Calculated properties

According to r²SCAN, tetragonal pentatungsten trisilicide (geometry optimized at the r²SCAN level) has a product ρλ of resistivity and mean free path (constant mean free path, along a) of 15.0 ×10⁻¹⁶ Ω m², a product ρλ of resistivity and mean free path (constant mean free path, along c) of 17.5 ×10⁻¹⁶ Ω m² and a product ρλ of resistivity and mean free path (constant mean free path, from the conductivity's mean over directions) of 15.7 ×10⁻¹⁶ Ω m².

At the HSE level, vanadium aluminum carbide MAX phase (space group P6₃/mmc) (remark: not checked against measurements; this method has a lower state, which isn't used) shows a product ρλ of resistivity and mean free path (constant mean free path, along a) of 8.70 ×10⁻¹⁶ Ω m², a product ρλ of resistivity and mean free path (constant mean free path, along c) of 32.1 ×10⁻¹⁶ Ω m² and a product ρλ of resistivity and mean free path (constant mean free path, averaged over directions) of 11.5 ×10⁻¹⁶ Ω m².

At the LAK level, CdCaGe (space group P-62m) (geometry optimized at the r²SCAN level) (remark: its Fermi surface is small, so slight doping could change this greatly) shows a product ρλ of resistivity and mean free path (constant mean free path, along a) of 739 ×10⁻¹⁶ Ω m², a product ρλ of resistivity and mean free path (constant mean free path, along c) of 518 ×10⁻¹⁶ Ω m² and a product ρλ of resistivity and mean free path (constant mean free path, from the conductivity's mean over directions) of 647 ×10⁻¹⁶ Ω m².

According to HSE, Ga₃Ni₂ (space group P-3m1) (geometry optimized at the r²SCAN level) has a product ρλ of resistivity and mean free path (constant mean free path, along a) of 11.1 ×10⁻¹⁶ Ω m², a product ρλ of resistivity and mean free path (constant mean free path, along c) of 17.0 ×10⁻¹⁶ Ω m² and a product ρλ of resistivity and mean free path (constant mean free path, from the conductivity's mean over directions) of 12.6 ×10⁻¹⁶ Ω m².